Simulation summary

crystal; symmetry; theory; direct optical absorption onset E_onset at 1 μm⁻¹ [eV]; computed excess of the optical onset over the energy gap [eV]; direct optical absorption onset E_onset at 10 μm⁻¹ [eV]; direct optical absorption coefficient α at λ = 589 nm [per μm]; ideal solar conversion efficiency of a 0.5 micron thick PV cell without phonon-assisted absorption [%]
PuLi2NaBr6; R3; r²SCAN+rVV10 shifted to the HSE06 gap; 5.24; 1.79; 5.95; 0.00; 0.3
CsNiS3C3N3; P21/c; r²SCAN shifted to the HSE06 gap; 3.62; 0.22; 3.89; 0.00; 1.0
C2H6KO10P2V2; P-1; r²SCAN+U+rVV10 shifted to the HSE06 gap; 3.75; 0.24; 5.58; 0.00; 0.4
V2SrBa2O8; R3m; r²SCAN shifted to the HSE06 gap; 5.50; 0.15; 5.54; 0.00; 0.0
SnNiLa2O6; R-3; r²SCAN+U shifted to the HSE06 gap; 5.06; 0.31; 5.76; 0.00; 0.0
NaTeO2Br; P21/m; r²SCAN shifted to the HSE06 gap; 3.82; 0.51; 3.88; 0.00; 0.2
lead chlorapatite (Pb5P3O12Cl); -; r²SCAN shifted to the HSE06 gap; 5.10; 0.52; 5.50; 0.00; 0.0
PaMnAsO6; P-31c; r²SCAN+U shifted to the HSE06 gap; 4.07; 0.01; 4.21; 0.00; 0.0